| compound | symmetry | case | functional | remark | square-wire resistivity at 295 K (5 nm wide) [μΩ cm] | square-wire resistivity at 295 K (10 nm wide) [μΩ cm] | square-wire resistivity at 295 K (20 nm wide) [μΩ cm] |
|---|---|---|---|---|---|---|---|
| Zr2Al | I4/mcm | (101) top surface, current in that plane and perpendicular to [11-1], single crystal with fully diffuse surfaces | r2SCAN + a Boltzmann size-effect model | not checked against measurements; its bulk resistivity comes from a calculation that missed its lab check | 78.7 | 63.1 | 55.9 |